HSE03 predicts that a sheet of Sn$_{3}$SeS$_{2}$O$_{3}$ (remark: doubtful) has an EA of 4.30 eV.
r2SCAN predicts that the (010) facet of Na$_{2}$SeO$_{4}$ in Fddd (7.8 Å thick film) has an EA of 3.11 eV.